{"compound": "TaW₂O₇F₂", "space_group": "#5", "method": "r²SCAN", "calculated Eg [eV]": 0.00}
{"compound": "AgNbO₃", "space_group": "#161", "method": "r2SCAN+rVV10", "wavenumber of the lowest optical phonon at the Γ point [cm^-1]": 67, "ω_max(Γ) with LO–TO splitting [cm^-1]": 896}
{"compound": "TaNb₅Sn₂", "space_group": "#115", "method": "r²SCAN", "electron-phonon resistivity at 300 K [μΩ·cm]": 149.3}
{"compound": "AlSiCN", "space_group": "#156", "method": "HSE06", "heat of formation [eV atom⁻¹]": -0.86}
{"compound": "LiAl₂PS₂ (100) surface", "space_group": "#58", "method": "r²SCAN", "ionization potential [eV]": 5.46}
{"compound": "SrSn₄Te₅", "space_group": "#79", "method": "r2SCAN+rVV10", "net magnetic moment μ [μB per atom]": 0.00}
{"compound": "antifluorite Mg₂Ge (111) surface", "space_group": "#225", "method": "r²SCAN", "surface energy γ [J/m^2]": 0.65}
{"compound": "ScMg₄Ag₃In₂", "space_group": "#123", "method": "r²SCAN", "density [g/cc]": 5.86, "energy relative to competing phases [meV per atom]": 39, "energy of cohesion [eV atom⁻¹]": 2.69, "density of states at the Fermi energy [per eV per atom]": 0.33}
{"compound": "Ti₃Ge (110) surface", "space_group": "#63", "method": "r²SCAN", "work function Φ [eV]": 3.77}
{"compound": "GaSiS", "space_group": "#166", "method": "r2SCAN+D4", "density [g/cc]": 3.37, "energy relative to competing phases [meV per atom]": 25}
{"compound": "BaPb₂", "space_group": "#194", "method": "r²SCAN", "atomic volume [A^3/atom]": 38.9}
{"compound": "LaOs₂B₂ (110) surface", "space_group": "#70", "method": "r²SCAN", "work function Φ [eV]": 4.27}
{"compound": "Nb₅AlSb₂ (001) surface", "space_group": "#140", "method": "r2SCAN+rVV10", "surface energy γ [J/m^2]": 2.10}
{"compound": "Pb₃Zn₃W₂O₁₂", "space_group": "#230", "system": "temperature: 300", "method": "r2SCAN+U", "largest eigenvalue of κ_lat (r2SCAN+U, phonon BTE, T = 300 K) [W/m-K]": 1.09, "directionally averaged isotopically pure lattice thermal conductivity κ_lat at room temperature from the Boltzmann transport equation with r²SCAN+U [W/m-K]": 1.10, "Γ_4ph/Γ_total of heat-carrying phonons at room temperature (r2SCAN+U, BTE) [%]": 21.7, "Λ50 (r2SCAN+U phonon BTE, 300 K) [nm]": 1.2, "lattice thermal conductivity along the a axis at room temperature from the Boltzmann transport equation with r2SCAN+U [W/m-K]": 1.09, "b-axis κL at room temperature from the phonon BTE with r2SCAN+U [W/m-K]": 1.09}
{"compound": "BSb₃N", "space_group": "#147", "method": "r²SCAN", "density [g/cc]": 5.59, "energy relative to competing phases [meV per atom]": 4, "energy of cohesion [eV atom⁻¹]": 4.27, "density of states at the Fermi energy [per eV per atom]": 0.03}
{"compound": "CuIn₅Te₈", "space_group": "#119", "method": "r2SCAN+rVV10", "density [g/cc]": 5.78, "energy relative to competing phases [meV per atom]": -4, "energy of cohesion [eV atom⁻¹]": 3.07}
{"compound": "WS₂", "space_group": "#190", "system": "gap: HSE06, wavelength: 589, thickness: 500", "method": "r2SCAN+rVV10 with independent particles and HSE06's gap", "difference in optical absorption threshold between polarizations [eV]": 0.78, "α at λ = 589 nm [per μm]": 0.00, "maximum theoretical power conversion efficiency (PCE) of a solar absorber layer 500 nm thick [%]": 9.9, "ε∞ (IPA)": 10.13, "experiment": "WS2 (3R, R3m): electronic permittivity 6.8 (along c, 77 K, derived from reflectance at 0.83 um, liquid-nitrogen temperature)"}
{"compound": "BaY₂(O₂)F₆", "space_group": "#12", "method": "the Bethe-Salpeter equation for an X-ray absorption spectrum (on r2SCAN's bands)", "X-ray absorption cross section at the first maximum of the oxygen K edge from the Bethe–Salpeter equation [Mb]": 5.80}
{"compound": "Hf₃S₄", "space_group": "#221", "method": "r²SCAN", "atomic volume [A^3/atom]": 19.0}
{"compound": "Ga₂Te₅", "space_group": "#87", "system": "temperature: 300", "method": "Boltzmann equation in r2SCAN+rVV10", "remark": "relaxed again to a volume 9% larger than its try's", "mean phonon thermal conductivity κph at room temperature calculated using r2SCAN with van der Waals corrections [W/m-K]": 3.1, "worst-direction phonon thermal conductivity kph at room temperature (Boltzmann transport, r2SCAN) [W/m-K]": 2.52, "max/min LTC anisotropy at room temperature (DFT-r2SCAN + BTE)": 1.69, "average frequency-normalised phonon linewidth at room temperature (Boltzmann transport, r2SCAN) [%]": 1.18, "fraction of the phonon thermal conductivity carried by interband tunneling at room temperature (r2SCAN BTE) [%]": 1.53}
{"compound": "ZnBiSb", "space_group": "#92", "method": "HSE06", "calculated Eg [eV]": 0.74}
{"compound": "LiFe₃AlSi₃N₈", "space_group": "#81", "system": "double counting: fixed, bands: r2scan, kelvin: 600", "method": "r2SCAN+DMFT at 600 K with a fixed double counting, paramagnetic, with an assumed rate for phonons", "DMFT-calculated specific electrical resistance at 600 K [μΩ·cm]": 1096, "DMFT thermopower in the paramagnetic state at 600 K [μV K⁻¹]": 8}
{"compound": "DyMg₂S₃ (101̄1) surface", "space_group": "#164", "method": "r2SCAN+rVV10", "surface energy γ [J/m^2]": 0.89}
{"compound": "α-MnSO₄", "method": "PBEsol+DMFT at 600 K with no U on the anions, paramagnetic, at long wavelengths", "zero-frequency electronic refractive index n(0) within DMFT": 1.71}